Calculated properties

According to optB88-vdW//rev-vdW-DF2, the 2,3-dimethylbutadiene (dmbd) ligand-loss step Ru(dmbd)(CO)3* → Ru(CO)3* + dmbd* on Ru(0001) precovered with 7.5 NH per nm² (1.59 nm² cell, dmbd: 2,3-dimethylbutadiene) (remark: the same calculation in rev-vdW-DF2 missed its lab check on clean surfaces' barriers; the layer has a lower arrangement that the search missed; a lower path may have been missed; only an estimate, as no saddle converged) has an ETS − E(gas-phase reactant) of -1.66 eV.
At the rev-vdW-DF2 level, the reaction SiH3N(CH3)2* → SiH2N(CH3)2* + H* on Si-terminated PtSi(011) (axes b < a < c) precovered with 3.8 PF3 per nm² (1.58 nm² cell) (remark: this method missed its lab check on clean surfaces' barriers; counts from the reactant's rearranged layer; any barrier to entering the layer is left out) shows an ETS − E(gas-phase reactant) of -0.54 eV.
At the r2SCAN+rVV10//rev-vdW-DF2 level, the reaction Rh(EtCp)(cod)* → Rh(cyclo[CCH2CH2CHCHCH2CH2CH])(EtCp)* + H* on Rh(211) precovered with 11.2 H per nm² (1.78 nm² cell, cod: 1,5-cyclooctadiene) (remark: the same calculation in rev-vdW-DF2 missed its lab check on clean surfaces' barriers; the barrier may be too high, as the path starts above the reactants' lowest state; the slab's lower magnetic state isn't used) shows an ETS − E(gas-phase reactant) of -2.37 eV and a ΔΔE_TS (covered − clean, each vs. gas phase) of 1.06 eV.
According to RPBE//rev-vdW-DF2, the reaction Cu(Me-amd)* → Cu(CH3NC(CH3)NCH2)* + H* on Al-terminated θ-CuAl2(001) precovered with 16.4 H per nm² (1.46 nm² cell, Me-amd: N,N'-dimethylacetamidinate) (remark: the barrier may be too high, as the path starts above the reactants' lowest state; the surface itself rearranges; the layer rearranges into a higher form than its reference, and a lower one may exist; the search may have missed a lower arrangement of the layer; may include a further rebuilding of the surface) has an ETS − E(gas-phase reactant) of -0.51 eV and a ΔΔE_TS (covered − clean, each vs. gas phase) of 1.60 eV.
At the rev-vdW-DF2 level, SiH2I2* ⟶ SiH2I* + I* on a 8.9 nm⁻² Cl-precovered, Si-terminated IrSi(011) surface (b < a < c) (1.57 nm² cell) (remark: this method missed its lab check on clean surfaces' barriers; any barrier to entering the layer is left out; DFT didn't follow the whole path) shows an ETS − E(gas-phase reactant) of 0.22 eV.
At the RPBE//rev-vdW-DF2 level, the dissociation step Mo(CO)6(ad) → Mo(CO)5(ad) + CO(ad) on Mo(110) precovered with 9.1 × 10¹⁴ CO/cm² (1.75 nm² cell) (remark: any barrier to entering the layer is left out) shows an ETS − E(gas-phase reactant) of 1.46 eV.
At the RPBE//rev-vdW-DF2 level, the reaction Ir(EtCp)(chd)* → Ir(chd)* + (EtCp)* on Ir(111) precovered with 7.4 O per nm² (1.61 nm² cell, chd: 1,3-cyclohexadiene) (remark: any barrier to entering the layer is left out; only an estimate, as no saddle converged) shows an ETS − E(gas-phase reactant) of 1.91 eV.
At the rev-vdW-DF2 level, Al(CH3)2Cl* → Al(CH3)Cl* + CH3* over Al3Sc(111) terminated by Al and Sc, N(CH3)2 precoverage 4.3 nm⁻² (1.16 nm² cell) (remark: this method missed its lab check on clean surfaces' barriers; the saddle has no imaginary mode on a rigid slab; the layer rearranges into a higher form than its reference, and a lower one may exist) shows an ETS − E(gas-phase reactant) of 0.87 eV and a ΔΔE_TS (covered − clean, each vs. gas phase) of 1.86 eV.
At the r2SCAN+rVV10//rev-vdW-DF2 level, O transfer to the surface (MoO2Cl2* → MoOCl2* + O*) on the Si-terminated Mo3Si(110) slab with a preadsorbed Cl layer of 7.4 atoms nm⁻² (1.35 nm² cell) (remark: the same calculation in rev-vdW-DF2 missed its lab check on clean surfaces' barriers; the layer rearranges into a higher form than its reference, and a lower one may exist; any barrier to entering the layer is left out) shows an ETS − E(gas-phase reactant) of -0.91 eV.
At the RPBE//rev-vdW-DF2 level, SiH4* → SiH3* + H* on Co/Si-terminated CoSi(100) with 2.6 acac per nm² (1.56 nm² cell, acac: acetylacetonate) (remark: the barrier may be too high, as the path starts above the reactants' lowest state; any barrier to entering the layer is left out) shows an ETS − E(gas-phase reactant) of 0.29 eV.
At the optB88-vdW//rev-vdW-DF2 level, the reaction TaF5* → TaF4* + F* on Si-terminated TaSi2(10-12) precovered with 15.7 F per nm² (1.53 nm² cell) (remark: the same calculation in rev-vdW-DF2 missed its lab check on clean surfaces' barriers; the layer has a lower arrangement that the search missed; the surface itself rearranges; counts from the reactant's rearranged layer; the search may have missed a lower arrangement of the layer; may include a further rebuilding of the surface; any barrier to entering the layer is left out) shows an ETS − E(gas-phase reactant) of -0.30 eV.